crystal  functional  calculated band gap [eV]
μ-phase Ta7Ni6  hybrid DFT (HSE06)  0.0